{"formula": "TaW2 intermetallic", "sg": "Fmmm", "case": "(001) face, t_film = 13.5 Å", "xc": "GGA-PBEsol", "work function [eV]": 4.9}
{"formula": "L12 VPt3(111)", "case": "t_film = 13.6 Å", "xc": "GGA-PBEsol", "work function [eV]": 5.4}
{"formula": "SnP", "sg": "I4mm", "case": "(100) surface, 11.6 Å film", "xc": "optB86b-vdW", "work function [eV]": 4.9}
{"formula": "rock salt ZrC(001)", "sg": "Fm-3m", "case": "t_film = 18.8 Å", "xc": "optB88-vdW", "work function [eV]": 4.4, "experimental value": "ZrC (Fm-3m): work function = 3.9 eV"}
{"formula": "NiCu intermetallic", "case": "(100)-oriented slab, ≈8-Å-thick layer, film plane {111} in the underlying cubic frame, outermost Cu exchanged for Fe", "xc": "GGA-PBEsol", "work function [eV]": 5.1}
{"formula": "silver selenide (AgSe)", "sg": "F-43m", "case": "(110) face, t_film = 19.0 Å", "xc": "GGA-PBE", "work function [eV]": 5.8}
{"formula": "NbWS4", "sg": "Cm", "case": "sheet, 2 layers", "xc": "LDA", "work function [eV]": 6.2}
{"formula": "Ru", "sg": "Fm-3m", "case": "(110) surface, 9.3 Å film", "xc": "GGA-PBEsol", "work function [eV]": 4.4, "experimental value": "Ru (hcp, P63/mmc): work function = 4.52 eV (photoelectric)"}
{"formula": "hafnium zirconium arsenide (HfZrAs4)", "sg": "Pmn2_1", "case": "(100) face, t_film = 7.3 Å", "xc": "vdW-DF-C09", "work function [eV]": 4.4}
{"formula": "scandium indium nitride (ScInN2)", "sg": "P4/mmm", "case": "(110) face, t_film = 6.8 Å", "xc": "GGA-PBE", "work function [eV]": 3.8}
{"formula": "6R-CaGe2(11-20)", "case": "t_film = 6.0 Å", "xc": "GGA-PBEsol", "work function [eV]": 3.5}
{"formula": "L12 MnNi3(111)", "sg": "Pm-3m", "case": "t_film = 8.2 Å", "xc": "RPBE", "work function [eV]": 4.6}
{"formula": "AgAu2", "sg": "Immm", "case": "(010) surface, 6.1 Å film", "xc": "PBE+D3(BJ)", "work function [eV]": 4.7}
{"formula": "GeSb2Te4", "sg": "R3m", "case": "2D sheet, number of layers: 2", "xc": "LDA", "remark": "doubtful", "work function [eV]": 5.5}
{"formula": "Ag2NiSn intermetallic", "sg": "P4/nmm", "case": "(100) face, t_film = 8.3 Å", "xc": "GGA-PBEsol", "work function [eV]": 4.5}
{"formula": "cobalt silicide (CoSi2)", "case": "(110)-oriented slab, thickness of about 8 Å, with substitution of the outermost Si by W", "xc": "LDA", "remark": "doubtful", "work function [eV]": 5.3}
{"formula": "CuInAl intermetallic", "sg": "Fmmm", "case": "(110) face, t_film = 6.6 Å", "xc": "GGA-PBE", "work function [eV]": 4.0}
{"formula": "1T-TiSe2", "case": "2D sheet, number of layers: 3", "xc": "PBE+D3(BJ)", "work function [eV]": 5.3}
{"formula": "iron molybdenum silicide (FeMoSi2)", "sg": "P2_1", "case": "(100) face, t_film = 9.3 Å", "xc": "vdW-DF-cx", "work function [eV]": 4.0}
{"formula": "hcp Sc(10-10)", "case": "t_film = 11.5 Å", "xc": "GGA-PBEsol", "work function [eV]": 3.6, "experimental value": "Sc (hcp, P63/mmc): work function = 3.5 eV"}
{"formula": "FeB-type HfSi(100)", "case": "t_film = 13.7 Å", "xc": "LDA", "work function [eV]": 2.6}
{"formula": "lithium iron phosphide (LiFeP)", "sg": "P4/nmm", "case": "(100) face, t_film = 7.3 Å", "xc": "r²SCAN", "remark": "doubtful", "work function [eV]": 4.3}
{"formula": "MgO", "case": "(001) film, about 10 Å thick, with Cu for the outermost Mg", "xc": "WC", "work function [eV]": 5.5}
{"formula": "titanium cobalt silicide (TiCoSi)", "sg": "Pnma", "case": "(100) face, t_film = 12.1 Å", "xc": "GGA-PBE", "work function [eV]": 4.8}